Calculated properties

At the DFT-r2SCAN level, an In atom (bonded to 5 O at 2.08 to 2.21 Å) in amorphous phase of In-Ga-Zn-O with 1:3:2 cation stoichiometry (melt-quench model no. 7, without defects) (remark: such values missed their lab check, which had only other elements; a learned potential made the glass) shows a quadrupole coupling C_Q of ¹¹⁵In of 257 MHz and a field-gradient asymmetry η of 0.36.
According to LAK on r²SCAN geometries, an In atom (with a share of the trapped electrons; neighbours O at 2.11, 2.17, 2.21 and 2.54 Å; nearest metal Zn at 2.73 Å; 1.75 Å from the defect) at an O vacancy holding one H (charge -1; as H on metal; the missing O was bonded to 3 In and 1 Ga; nearest metals Zn at 1.4 Å, In at 1.8 Å, In at 2.3 Å, Ga at 3.0 Å and Ga at 3.5 Å) in a-InGaZnO4 at a low density of 5.53 g/cm³ (remark: such values missed their lab check, which had only other elements; a learned potential made the glass; metals trap two of the electrons, and in HSE06 such forms are almost never as stable as charge +1; includes a lasting rearrangement of the glass) has a quadrupole coupling C_Q of ¹¹⁵In of -292 MHz and a field-gradient asymmetry η of 0.32.
At the LAK on r²SCAN geometries level, an In atom (bonded to 5 O; 3.83 Å from the defect) at interstitial H (charge -1; as H on metal; nearest metals In at 1.7 Å, Zn at 2.3 Å, Ga at 3.0 Å, In at 3.4 Å and In at 3.4 Å) in amorphous phase of In-Ga-Zn-O with 2:1:1 cation stoichiometry (remark: such values missed their lab check, which had only other elements; a learned potential made the glass; usually not the lowest form at this charge) shows a quadrupole coupling C_Q of ¹¹⁵In of 139 MHz.
At the DFT-r2SCAN level, an In atom (with a share of the trapped electrons; neighbours O at 2.18, 2.23, 2.23, 2.24 and 2.41 Å; nearest metal Zn at 2.85 Å; 4.45 Å from the defect) at interstitial H (charge -1; as a hydroxyl; nearest metals Zn at 2.6 Å, In at 2.6 Å, In at 2.7 Å, Ga at 2.8 Å and Ga at 3.1 Å) in amorphous phase of In-Ga-Zn-O with 4:2:3 cation stoichiometry (remark: such values missed their lab check, which had only other elements; a learned potential made the glass; it may ionize in a larger cell; metals trap two of the electrons, and in HSE06 such forms are almost never as stable as charge +1) shows a quadrupole coupling C_Q of ¹¹⁵In of -128 MHz and a field-gradient asymmetry η of 0.67.
At the DFT-r2SCAN level, an In atom (bonded to 5 O at 2.09 to 2.15 Å) in non-crystalline In-Ga oxide of metal composition In:Ga = 1:5 (melt-quench model no. 1, without defects) (remark: such values missed their lab check, which had only other elements; a learned potential made the glass) shows a quadrupole coupling C_Q of ¹¹⁵In of 125 MHz and a field-gradient asymmetry η of 0.52.
According to HSE06 on r²SCAN geometries, an In atom (bonded to 6 O; 2.28 Å from the defect) at an O vacancy holding one H (charge -1; as H on metal; the missing O was bonded to 2 In and 2 Zn; nearest metals Zn at 1.8 Å, In at 2.0 Å, In at 2.3 Å, Zn at 2.4 Å and Zn at 3.3 Å) in non-crystalline In-Zn oxide of metal composition In:Zn = 1:3 (remark: such values missed their lab check, which had only other elements; a learned potential made the glass; it may ionize in a larger cell; metals trap two of the electrons, and in HSE06 such forms are almost never as stable as charge +1) has a quadrupole coupling C_Q of ¹¹⁵In of 223 MHz.
According to LAK on r²SCAN geometries, an In atom (with a share of the trapped electrons; neighbours O at 2.13, 2.17, 2.39 and 2.42 Å; nearest metal Zn at 2.63 Å; 2.0 Å from the defect) at an O vacancy (charge 0; the missing O was bonded to 3 In and 1 Zn; nearest metals Zn at 1.5 Å, In at 2.0 Å, In at 2.4 Å, In at 2.7 Å and In at 3.4 Å) in amorphous phase of In-Ga-Zn-O with 3:1:2 cation stoichiometry (remark: such values missed their lab check, which had only other elements; a learned potential made the glass; includes a lasting rearrangement of the glass) has a quadrupole coupling C_Q of ¹¹⁵In of -358 MHz and a field-gradient asymmetry η of 0.52.
At the LAK on r²SCAN geometries level, an In atom (bonded to 4 O; to 5 O without the defect; 3.00 Å from the defect) at an O vacancy (charge +2; the missing O was bonded to 1 In, 1 Ga and 1 Zn; nearest metals Zn at 2.3 Å, Ga at 2.7 Å, In at 3.0 Å, In at 3.1 Å and Ga at 3.4 Å) in amorphous In-Ga-Zn oxide (In:Ga:Zn = 2:1:2) (remark: such values missed their lab check, which had only other elements; a learned potential made the glass) shows a quadrupole coupling C_Q of ¹¹⁵In of -311 MHz.
According to HSE06 on r²SCAN geometries, an In atom (bonded to 5 O; 3.85 Å from the defect) at an O vacancy (charge 0; the missing O was bonded to 1 In and 3 Zn; nearest metals In at 1.2 Å, Zn at 2.0 Å, Zn at 2.4 Å, Zn at 2.8 Å and Zn at 3.3 Å) in amorphous phase of In-Ga-Zn-O with 3:1:1 cation stoichiometry (remark: such values missed their lab check, which had only other elements; a learned potential made the glass) has a quadrupole coupling C_Q of ¹¹⁵In of -108 MHz.
At the LAK on r²SCAN geometries level, an In atom (bonded to 5 O; 2.71 Å from the defect) at interstitial H (charge +1; as a hydroxyl; nearest metals In at 2.5 Å, In at 2.7 Å, In at 2.7 Å, In at 2.9 Å and Ga at 2.9 Å) in amorphous In-Ga-Zn oxide (In:Ga:Zn = 3:2:1) (remark: such values missed their lab check, which had only other elements; a learned potential made the glass) shows a quadrupole coupling C_Q of ¹¹⁵In of 198 MHz.
At the HSE06 on r²SCAN geometries level, an In atom (bonded to 6 O at 2.16 to 2.52 Å) in non-crystalline In-Zn oxide of metal composition In:Zn = 1:5 (melt-quench model no. 1, without defects) (remark: such values missed their lab check, which had only other elements; a learned potential made the glass) shows a quadrupole coupling C_Q of ¹¹⁵In of 222 MHz.
According to LAK on r²SCAN geometries, an In atom (bonded to 6 O at 2.04 to 2.52 Å) in amorphous In-Ga-Zn oxide (In:Ga:Zn = 10:1:1) (defect-free, quenched sample 3) (remark: such values missed their lab check, which had only other elements; a learned potential made the glass) has a quadrupole coupling C_Q of ¹¹⁵In of -338 MHz.
According to HSE06 on r²SCAN geometries, an In atom (neighbours O at 2.08, 2.11, 2.11, 2.15 and 2.21 Å; nearest metal In at 3.12 Å; 2.4 Å from the defect) at interstitial H (charge +1; as a hydroxyl; nearest metals In at 2.4 Å, In at 2.4 Å, In at 2.8 Å, In at 2.9 Å and In at 3.3 Å) in In2O3 in the amorphous state (remark: such values missed their lab check, which had only other elements; a learned potential made the glass) has a quadrupole coupling C_Q of ¹¹⁵In of 291 MHz and a field-gradient asymmetry η of 0.55.
At the LAK on r²SCAN geometries level, an In atom (with a share of the trapped electrons; neighbours O at 2.13, 2.15, 2.19 and 2.31 Å; nearest metal Zn at 2.72 Å; 4.12 Å from the defect) at interstitial H (charge -1; as a hydroxyl; nearest metals Zn at 2.5 Å, In at 2.6 Å, Zn at 2.6 Å, Zn at 2.9 Å and Zn at 3.0 Å) in amorphous In-Ga-Zn oxide (In:Ga:Zn = 1:1:2) (remark: such values missed their lab check, which had only other elements; a learned potential made the glass; it may ionize in a larger cell; metals trap two of the electrons, and in HSE06 such forms are almost never as stable as charge +1; includes a lasting rearrangement of the glass) shows a quadrupole coupling C_Q of ¹¹⁵In of -307 MHz and a field-gradient asymmetry η of 0.31.
At the DFT-r2SCAN level, an In atom (bonded to 6 O; 3.53 Å from the defect) at an O vacancy (charge 0; the missing O was bonded to 1 In and 2 Ga; nearest metals Ga at 1.4 Å, In at 1.9 Å, Ga at 2.0 Å, In at 3.5 Å and In at 3.6 Å) in amorphous phase of In-Ga-Zn-O with 4:1:1 cation stoichiometry (remark: such values missed their lab check, which had only other elements; a learned potential made the glass) shows a quadrupole coupling C_Q of ¹¹⁵In of -93 MHz and a field-gradient asymmetry η of 0.70.
At the HSE06 on r²SCAN geometries level, an In atom (bonded to 5 O and 1 H; to 5 O without the defect; 2.35 Å from the defect) at an O vacancy holding two H (charge +2; as one H on metal and a hydroxyl; the missing O was bonded to 4 In; nearest metals In at 1.9 Å, In at 2.2 Å, In at 2.3 Å, In at 2.3 Å and Zn at 3.5 Å) in non-crystalline In-Zn oxide of metal composition In:Zn = 1:1 (remark: such values missed their lab check, which had only other elements; a learned potential made the glass) shows a quadrupole coupling C_Q of ¹¹⁵In of 171 MHz.
According to DFT-r2SCAN, an In atom (bonded to 6 O; 3.67 Å from the defect) at an O vacancy holding one H (charge -1; as H on metal; the missing O was bonded to 3 In and 1 Ga; nearest metals Ga at 1.3 Å, In at 1.7 Å, In at 2.6 Å, In at 2.6 Å and In at 3.7 Å) in non-crystalline In-Ga oxide of metal composition In:Ga = 3:1 (remark: such values missed their lab check, which had only other elements; a learned potential made the glass; metals trap two of the electrons, and in HSE06 such forms are almost never as stable as charge +1; the sign means little, as η is near 1) has a quadrupole coupling C_Q of ¹¹⁵In of 152 MHz and a field-gradient asymmetry η of 0.94.
According to LAK on r²SCAN geometries, an In atom (bonded to 4 O; 3.60 Å from the defect) at an O vacancy holding one H (charge +1; as H on metal; the missing O was bonded to 1 Ga and 2 Zn; nearest metals Ga at 1.8 Å, Zn at 2.0 Å, Zn at 2.3 Å, Zn at 2.9 Å and Zn at 3.2 Å) in amorphous phase of In-Ga-Zn-O with 5:1:3 cation stoichiometry (remark: such values missed their lab check, which had only other elements; a learned potential made the glass) has a quadrupole coupling C_Q of ¹¹⁵In of -294 MHz.
According to DFT-r2SCAN, an In atom (bonded to 6 O at 2.12 to 2.34 Å) in amorphous In-Ga-Zn oxide (In:Ga:Zn = 2:2:1) (defect-free, quenched sample 6) (remark: such values missed their lab check, which had only other elements; a learned potential made the glass) has a quadrupole coupling C_Q of ¹¹⁵In of -137 MHz and a field-gradient asymmetry η of 0.70.
At the HSE06 on r²SCAN geometries level, an In atom (bonded to 6 O; 3.80 Å from the defect) at an O vacancy (charge 0; the missing O was bonded to 2 Ga and 1 Zn; nearest metals Ga at 1.3 Å, Ga at 1.3 Å, Zn at 3.0 Å, Zn at 3.0 Å and Zn at 3.5 Å) in amorphous In-Ga-Zn oxide (In:Ga:Zn = 1:3:6) (remark: such values missed their lab check, which had only other elements; a learned potential made the glass; includes a lasting rearrangement of the glass) shows a quadrupole coupling C_Q of ¹¹⁵In of -245 MHz.
According to DFT-r2SCAN, an In atom (bonded to 5 O at 2.10 to 2.24 Å) in amorphous In-Ga oxide (In:Ga = 1:1) (defect-free, quenched sample 4) (remark: such values missed their lab check, which had only other elements; a learned potential made the glass) has a quadrupole coupling C_Q of ¹¹⁵In of 239 MHz and a field-gradient asymmetry η of 0.65.
At the LAK on r²SCAN geometries level, an In atom (bonded to 5 O; 3.03 Å from the defect) at interstitial H (charge -1; as a hydroxyl; nearest metals Ga at 2.4 Å, In at 2.6 Å, Ga at 2.6 Å, In at 3.0 Å and Zn at 3.1 Å) in amorphous phase of In-Ga-Zn-O with 2:3:1 cation stoichiometry (remark: such values missed their lab check, which had only other elements; a learned potential made the glass; metals trap two of the electrons, and in HSE06 such forms are almost never as stable as charge +1) shows a quadrupole coupling C_Q of ¹¹⁵In of 190 MHz.
At the HSE06 on r²SCAN geometries level, an In atom (bonded to 5 O; to 6 O without the defect; 2.32 Å from the defect) at an O vacancy holding one H (charge +1; as H on metal; the missing O was bonded to 1 In and 3 Zn; nearest metals Zn at 1.6 Å, Zn at 2.3 Å, In at 2.3 Å, Zn at 2.9 Å and Zn at 3.6 Å) in non-crystalline In-Zn oxide of metal composition In:Zn = 1:2 (remark: such values missed their lab check, which had only other elements; a learned potential made the glass; includes a lasting rearrangement of the glass; the sign means little, as η is near 1) shows a quadrupole coupling C_Q of ¹¹⁵In of 299 MHz.